Simulation summary

compound; space group; functional; volume [Å³/atom]
K₃MoBr₆; Fm3̄m; DFT-PBEsol; 34.8